CaMg2NBi (space group P4/mmm)
functional: r2SCAN
elastic Debye temperature: 397.6 K

Al2SrTe4 (space group P4/nbm)
functional: r2SCAN
lattice constant a: 8.382 Å
lattice constant c: 6.738 Å
density: 4.574 g/cm³
mean distance to the nearest neighbour: 2.760 Å
shortest distance from Sr to its first shell of neighbours: 3.531 Å
longest distance from Sr to its first shell of neighbours: 3.531 Å

Li2PbGeS4 (space group I-42m)
functional: PBEsol
lowest optical phonon at the zone centre (negative if imaginary): 40.76 cm⁻¹
mean electronic relative permittivity: 7.888
long-wavelength refractive index (mean over directions): 2.808
birefringence (extraordinary less ordinary index): 0.041

TiMo2AlN4 (space group P3m1)
functional: HISS+SOC
density of states within about 0.2 eV of the Fermi level: 0.233 states/eV per atom

Cu3AuMg4 (space group P4/mmm)
functional: PBEsol
phonon-limited resistivity at 300 K: 5.4 μΩ cm

Sn8SSe3Te4 (space group R-3m)
functional: rev-vdW-DF2
formation energy: -0.40 eV per atom

Ba2Sr2Bi2O (space group I4/mmm)
functional: HSE06
density: 5.982 g/cm³
mean distance to the nearest neighbour: 2.963 Å
lattice constant a: 5.211 Å
lattice constant c: 18.07 Å
mean distance from Ba to its nearest neighbour: 2.606 Å
mean distance from Sr to its nearest neighbour: 3.109 Å

AuGaSnS4 (space group I-4), on the lattice of AgGaSnS4
functional: RS-DDH
calculated smallest direct gap: 1.859 eV

Ga5AlN3P3 (space group Cm)
functional: HSE06+D3(BJ)
formation energy: -0.34 eV per atom

CGe2Si7 (space group R3m)
functional: PET-OMat-S (machine-learned potential)
elastic constant C44: 54.42 GPa
Poisson's ratio (Hill average): 0.236
Vickers hardness (empirical estimate): 8.416 GPa
longitudinal speed of sound in a polycrystal: 7.218 km/s
transverse speed of sound in a polycrystal: 4.243 km/s
elastic Debye temperature: 524.9 K

LaAgTe2 (space group R-3m)
functional: PBEsol
hole mass (harmonic mean over directions): 0.449 m_e
shear modulus (Hill average): 12.74 GPa
Young's modulus (Hill average): 35.34 GPa
elastic constant C11: 81.28 GPa
elastic constant C12: 46.06 GPa

AlRu3Ti2 (space group P4/mmm)
functional: HSE06
density of states within about 0.2 eV of the Fermi level: 0.362 states/eV per atom

NbAgCo3Ni (space group R3m)
functional: BEEF-vdW
remark: doubtful
volume: 13.0 Å³ per atom

In3Au6Nb2Ta (space group Cmmm)
functional: r2SCAN
lowest optical phonon at the zone centre (negative if imaginary): 59.38 cm⁻¹

W2Nb4C5Si (space group P3m1)
functional: PBEsol
formation energy: -0.23 eV per atom

CrVSe4 (space group P2/m)
functional: rVV10
remark: doubtful
volume: 20.8 Å³ per atom

CdSnS2 (space group Pm), in the unit cell of SnGeS2
functional: r2SCAN+rVV10
mean distance to the nearest neighbour: 2.543 Å
mean distance from the Cd site to its 3 nearest neighbours: 2.628 Å

Y3Mg5 (space group I4/mmm)
functional: PET-OMAD-S (machine-learned potential)
volume: 25.3 Å³ per atom

AlZr2C (space group R-3m)
functional: PBEsol
phonon-limited resistivity at 300 K: 20.9 μΩ cm

CuFr2Cl5 (space group P4/mmm)
functional: HSE06
magnetic moment: 0.12 μB per atom

Li3SiF7 (space group Cm)
functional: MS0
calculated band gap: 7.86 eV

Pt2Mo (space group I4/mmm), in the unit cell of TaPt2
functional: PBEsol
lowest optical phonon at the zone centre (negative if imaginary): 58.93 cm⁻¹

CdSc2 (space group P63/mmc)
functional: r2SCAN
density of states within about 0.2 eV of the Fermi level: 0.547 states/eV per atom

Mg6SSe2Te3 (space group Pm)
functional: LDA
volume: 28.5 Å³ per atom